DFT results

formation of [TiOF2(OH)2]²⁻ from [TiOF(OH)3]²⁻ and HF in aqueous solution with release of H2O
functional: PBE0-D3(BJ)/SMD//B3LYP-D4 with no outer waters
remark: not checked against measurements, and ωB97M-V/SMD's mean absolute error on binding constants is 8.1 log units
log10 of the equilibrium constant at 25 °C: 12.0

interstitial H near the a-SiO2/a-InGaZnO4 interface (model 2), 3.5 Å inside a-InGaZnO4 from interface 2, coordinated by 1 O (q = +1) or by 1 Ga and 1 In (q = -1)
functional: r²SCAN
remark: one site in one model; not converged with the cell's size; a charge may be bound only by the small cell; its depth differs with its charge; the same calculation in HSE06 missed its lab check
effective correlation energy U (charge 0): -4.74 eV

hydroxylated (101) surface of α-cristobalite SiO2, 4.9 OH nm⁻², all single silanols, reaction O-GaMe2* + O3 → O-GaMe(CH2-OOOH)* (oxidant's insertion; following O-H* + GaMe3 → O-GaMe2* + CH4; the grafted Ga is bonded to one O and one OH of the surface), slab model with a 1.63 nm² lateral cell
functional: transition-state theory on r2SCAN+rVV10
remark: not checked against measurements; one determinant describes ozone poorly
log10 of the rate of crossing the barrier in s⁻¹ (from the gas at 1 Torr, per free site, 100 °C): -0.5
log10 of the rate of crossing the barrier in s⁻¹ (from the gas at 1 Torr, per free site, 200 °C): 0.0
log10 of the rate of crossing the barrier in s⁻¹ (from the gas at 1 Torr, per free site, 300 °C): 0.3
log10 of the rate of crossing the barrier in s⁻¹ (from the gas at 1 Torr, per free site, 400 °C): 0.6

amorphous In-Ga-Zn-O (In:Ga:Zn = 5:1:3), O atom (bonded to 3 In and 1 Zn at 2.09 to 2.38 Å), defect-free, melt-quenched sample 3
functional: r2SCAN with semicore states
remark: such values missed their lab check; a learned potential made the glass
quadrupole coupling C_Q of ¹⁷O: -1.05 MHz

the reaction CCCCHO* + O* → CCCCO* + OH* on Ru(10-11)
functional: RPBE//rev-vdW-DF2
remark: not checked against measurements
reaction energy (each species adsorbed separately): 0.67 eV

wurtzite Zn0.67Mg0.33O with Li on 8.33% of the cation sites and compensating vacancies on 4.17% of the O sites, stress-free, one quasi-random Zn28Mg16Li4O46 cell, single domain
functional: LDA
remark: not checked against measurements
piezoelectric constant e33: 1.45 C/m²
piezoelectric constant e31: -0.57 C/m²
piezoelectric constant e15: -0.45 C/m²
piezoelectric constant e31,f of a clamped film: -1.39 C/m²

isolated He⁰–Ir⁰ atom pair, most stable electronic state found, E = 0 for the dissociated atoms
functional: scalar-relativistic PBE0
remark: not checked against measurements; lacks spin-orbit coupling, which matters here
interaction energy (1.2 Å apart): 5.363 eV
interaction energy (1.3 Å apart): 3.088 eV
interaction energy (1.4 Å apart): 1.872 eV
interaction energy (1.5 Å apart): 1.276 eV
interaction energy (1.6 Å apart): 1.023 eV
interaction energy (1.8 Å apart): 0.590 eV

the gas-phase oxidative addition Ir(C2H4)Cp + H2O → IrH(C2H4)Cp(OH)
functional: transition-state theory with Eckart tunneling on CCSD(T)//ωB97X-D3(BJ)
remark: the same calculation in ωB97M-V missed its lab check on rates; may be far slower at low pressure; its basis overbinds saddles with such heavy atoms, so the barrier is probably too low
log10 of the rate constant in cm³ molecule⁻¹ s⁻¹ (100 °C, high-pressure limit): -14.7
log10 of the rate constant in cm³ molecule⁻¹ s⁻¹ (200 °C, high-pressure limit): -14.5
log10 of the rate constant in cm³ molecule⁻¹ s⁻¹ (300 °C, high-pressure limit): -14.3
log10 of the rate constant in cm³ molecule⁻¹ s⁻¹ (400 °C, high-pressure limit): -14.2

gas-phase reaction Ti(CH3)2Cp2 → TiCp2 + C2H6
functional: ωB97M-V//PBE0-D3(BJ)
remark: not checked against measurements; unsure, as CCSD(T) disagrees
reaction enthalpy at 298 K: -6.3 kJ/mol

aqueous HCl + Sn(OH)3(NHSn(OH)3) reaction that gives Sn(OH)3(NH2) + SnCl(OH)3, undissociated solutes at 1 mol L⁻¹ in pure water, no explicit solvent molecules
functional: LC-ωPBE-D3(BJ)/SMD//B3LYP-D4
remark: checked against only a few measurements
Gibbs energy of reaction at 25 °C: -67.2 kJ/mol

silicon-I, tin–nitrogen complex (Sn_Si–N_Si), lowest-energy configuration for each charge state
functional: DD-r2SCAN
relaxation volume (charge +1, Fermi level at the valence band top): -13.2 Å³
relaxation volume (charge +1, Fermi level at the conduction band bottom): -16.0 Å³
slope of the formation energy with tensile biaxial strain in the (001) plane (charge +1, Fermi level at the valence band top): 104 meV/%
slope of the formation energy with tensile strain under uniaxial stress along [110] (charge +1, Fermi level at the valence band top, minimum over orientations): 40 meV/%
slope of the formation energy with tensile strain under uniaxial stress along [110] (charge +1, Fermi level at the valence band top, maximum over orientations): 57 meV/%

Cl-terminated Si(001)-(2×1), reaction GeCl2(g) + Cl* → GeCl3* (insertion in a surface bond) at a surface Ge atom next to Si, simulation box cross-sectional area: 2.36 nm2
functional: r2SCAN+rVV10
zero-point correction to the activation barrier (from the adsorbed state): 0.00 eV
zero-point correction to the transition-state energy (relative to the separated reactants): 0.01 eV
zero-point correction to the adsorption energy before reaction: 0.01 eV
zero-point correction to the reaction energy (from the separated reactants to the product): 0.04 eV